Calculated properties

r2SCAN+rVV10 shifted to the HSE06 gap run on C₁₆H₁₂N₂NiO₅ (P1̄) finished: principal refractive index at 589 nm (34° from a) = 1.57, refractive index at 589 nm in a direction 33° from the b axis = 1.92, principal index of refraction at λ = 589 nm with vibration direction 41° from c = 1.99
r2SCAN+rVV10 shifted to the HSE06 gap run on C₁₂H₁₇NO₃ (P1̄) finished: refractive index at 589 nm in a direction 42° from the b axis = 1.58, principal refractive index at 589 nm (35° from a) = 1.63, principal index of refraction at λ = 589 nm with vibration direction 35° from c = 1.70
r2SCAN shifted to the HSE06 gap run on LuYSi₂O₇ (C2) finished: principal index of refraction at λ = 589 nm with vibration direction 4° from c = 1.70, b-axis refractive index at 589 nm = 1.75, principal refractive index at 589 nm (axis close to the bc-plane normal) = 1.76
r2SCAN shifted to the HSE06 gap run on KScSiS₄ (P2₁) finished: refractive index at 589 nm nearly normal to the ab plane = 2.23, b-axis refractive index at 589 nm = 2.31, principal refractive index at 589 nm (3° from a) = 2.38
r2SCAN shifted to the HSE06 gap run on Li₄ZnCl₆ (Cc) finished: principal refractive index at 589 nm (15° from a) = 1.64, b-axis refractive index at 589 nm = 1.65, principal index of refraction at λ = 589 nm with vibration direction 32° from c = 1.66
r2SCAN shifted to the HSE06 gap run on Na2Hg2PoO6 (C2/m) finished: principal refractive index at 589 nm (26° from a) = 1.97, b-axis refractive index at 589 nm = 1.98, principal index of refraction at λ = 589 nm with vibration direction 22° from c = 2.26
r2SCAN+rVV10 shifted to the HSE06 gap run on Cs2Er2NpSe6 (C2/m) finished: n(589 nm, E ⊥ ab) = 2.21, refractive index n_a at 589 nm = 2.43, b-axis refractive index at 589 nm = 2.43
r2SCAN+U+rVV10 shifted to the HSE06 gap run on CoHfCl₆ (C2/c) finished: index of refraction along c at a wavelength of 589 nm = 1.90, b-axis refractive index at 589 nm = 1.94, principal refractive index at 589 nm (3° from a) = 1.94
r2SCAN+rVV10 shifted to the HSE06 gap run on Tl2Hf(BO3)2 (R-3m) finished: refractive index at 589 nm (E ⊥ c) = 2.15, index of refraction along c at a wavelength of 589 nm = 2.03
r2SCAN+rVV10 shifted to the HSE06 gap run on CsKGeSe₂S (C2/m) finished: b-axis refractive index at 589 nm = 2.12, principal refractive index at 589 nm (4° from a) = 2.17, refractive index at 589 nm nearly normal to the ab plane = 2.26
r2SCAN+rVV10 shifted to the HSE06 gap run on C₁₄H₁₀N₂Se (C2/c) finished: principal index of refraction at λ = 589 nm with vibration direction 15° from c = 1.65, b-axis refractive index at 589 nm = 2.11, principal refractive index at 589 nm (28° from a) = 2.43
r2SCAN+U+rVV10 shifted to the HSE06 gap run on KVI4 (P-1) finished: principal refractive index at 589 nm (36° from a) = 1.94, principal refractive index at 589 nm (59° from a) = 2.17, refractive index at 589 nm in a direction 34° from the b axis = 2.29